Calculated properties

We ran r²SCAN on AuAlTe2 (I-42d) and found that its density is 6.63 g/cm^3 and its cohesive energy is 3.23 eV per atom.
When CaLa2O3Te (C2/m) is calculated with r²SCAN, the magnetic moment per atom is 0.00 μ_B/atom.
When TeS (P3_221, No. 154) is calculated with r2SCAN+D4, the density is 4.53 g/cm^3 and the energy above the lowest-energy combination of other phases is 50 meV/atom.
In experiments on AgScSe2 (orthorhombic, AgErSe2 type, P212121), the density is 5.33 g/cm³ (X-ray density). When AgScSe2 (R3m, No. 160) is calculated with r2SCAN+rVV10, the density is 5.51 g/cm^3 and the cohesive energy is 4.46 eV per atom.
When Pd2SbI2 (R3m, No. 160) is calculated with r2SCAN+rVV10, the magnetic moment per atom is 0.00 μ_B/atom.
When Li2AgBiSe3 (R3m, No. 160) is calculated with HSE, the calculated energy gap is 0.96 eV.
We ran the Bethe-Salpeter equation (on r2SCAN's bands, from G0W0's gap) on CaH4As2O8 (P-1, No. 2) and found that its calculated energy of the lowest optically active exciton (with E_g from G0W0) is 6.42 eV.
We ran r²SCAN on Tl2HfF6 (F-43m) and found that its formation energy from the elements is -3.10 eV per atom.
When SrAg2In (Pmma) is calculated with PBEsol with the coupling to phonons, the electronic heat capacity coefficient γ_el is 6.04 mJ/(mol K²).
When Sc3SnB (Pm-3m, No. 221) is calculated with GGA-PBEsol, the mean linear thermal expansion coefficient at 300 K (full QHA, PBEsol) is 9.4 ppm/K and the degree of compensation of positive thermal expansion by NTE modes at T = 300 K, calculated with PBEsol is 0.0 %.
When NaZnP (P-6m2) (temperature: 300) is calculated with Boltzmann equation in PET-OMAD (on a structure that the potential relaxed and DFT didn't), the mean LTC at 300 K (phonon Boltzmann equation, machine-learned force field) is 3.20 W/m-K, the phonon thermal conductivity in the direction of highest conductivity at 300 K from Boltzmann transport calculations with an ML potential is 4.10 W/m-K, the smallest eigenvalue of κ_lat (ML potential, phonon BTE, T = 300 K) is 1.40 W/m-K, the κ_L anisotropy (max/min) at 300 K from the phonon BTE with an ML potential is 2.86, the direction-averaged LTC in the isotopically pure limit at 300 K (MLP-based phonon BTE) is 3.20 W/m-K and the MLIP-BTE average phonon linewidth normalized by frequency at 300 K is 3.3 %.
We ran r2SCAN+rVV10 on Cd(NO3)Br (Pna2_1, No. 33) and found that its volume per atom is 16.6 A^3/atom.
We ran r2SCAN+rVV10, from the Fermi surface on hexagonal antiperovskite LiBa3N and found that its average plasma frequency ω_p is 2.59 eV.
When Na3Li2Ca3N2 (P-4m2) is calculated with r²SCAN, the density is 1.52 g/cm^3, the energy above the lowest-energy combination of other phases is 75 meV/atom and the cohesive energy is 2.65 eV per atom.
When KNaB2O4 (R3, No. 146) is calculated with r²SCAN, the formation energy from the elements is -2.43 eV per atom.
When LaTc2Ga2B (P4/mmm, No. 123) is calculated with GGA-PBEsol, the formation energy from the elements is -0.48 eV per atom.
We ran a learned potential, quasi-harmonic to first order, on a structure that the potential relaxed and DFT didn't on paolovite (Pd2Sn) and found that its average linear thermal expansion coefficient at 300 K (machine-learning potential) is 12.5 ppm/K, its average coefficient of linear thermal expansion between 300 and 1000 K from a machine-learned interatomic potential is 12.8 ppm/K, its Grüneisen γ (300 K, ML potential) is 2.40, its thermal pressure coefficient αK_T at 300 K (MLIP) is 5.87 MPa/K, its lattice thermal expansion coefficient (1/a)(da/dT) at 300 K with an ML potential is 13.8 ppm/K and its b-axis CTE at 300 K (ML potential) is 11.8 ppm/K.
When RuIrInSn3 (R3m, No. 160) is calculated with isotropic Eliashberg theory in PBEsol, the superconducting critical temperature T_c from the isotropic Eliashberg equations is 4.3 K.
We ran r²SCAN on MgAl2Te2S2 (R-3m, No. 166) and found that its volume per atom is 26.9 A^3/atom.
When Cr2Ir2C (R-3m, No. 166) is calculated with time-dependent r2SCAN, the energy loss at the strongest EEL peak by time-dependent density functional theory is 30.0 eV.
We ran r2SCAN+rVV10 on BaZrTeS2 (P4/nmm, No. 129) and found that its density is 4.75 g/cm^3 and its cohesive energy is 5.22 eV per atom.
We ran r²SCAN on Cs4NaGaO4 (I222, No. 23) and found that its density is 5.02 g/cm^3, its energy above the lowest-energy combination of other phases is 12 meV/atom and its cohesive energy is 3.36 eV per atom.
We ran r²SCAN on Na2AuTl (Fm-3m, No. 225) and found that its formation energy from the elements is -0.17 eV per atom.
We ran r2SCAN+rVV10, from the Fermi surface on Li6ZnSi3 (P-6m2, No. 187) and found that its average plasma frequency ω_p is 3.36 eV.
We ran r²SCAN on pyrite-type OsTe2 and found that its magnetic moment per atom is 0.00 μ_B/atom.
When CuAuI2 (Cccm, No. 66) is calculated with r2SCAN+rVV10, the minimum optical phonon frequency at q = 0 is 16 cm-1 and the ω_max(Γ) with LO–TO splitting is 209 cm-1.
When KBeBO3 (C2/m, No. 12) is calculated with r2SCAN+rVV10, the magnetic moment per atom is 0.00 μ_B/atom.
When PaPtSn (F-43m, No. 216) is calculated with PBEsol, Reuss's bound at 300 K, the B_R (300 K, PBEsol) is 129.1 GPa.
We ran r2SCAN, static, by perturbation theory on Tl3(HPO3)(OH) (R3, No. 146) and found that its static Kurtz–Perry effective NLO coefficient d_KP is 6.87 pm/V and its static SHG d_max (parallel polarizations) is 9.07 pm/V.
When KAg3S2 (P-3m1, No. 164) is calculated with r2SCAN+rVV10, the density is 4.62 g/cm^3 and the cohesive energy is 3.20 eV per atom.
We ran HSE on Hg2AsCl (Pmma) and found that its calculated energy gap is 1.03 eV.
We ran the Bethe-Salpeter equation (on r2SCAN's bands, from G0W0's gap) on Cs2Se2O5 (C2/c) (gap: G0W0) and found that its calculated energy of the lowest optically active exciton (with E_g from G0W0) is 4.85 eV.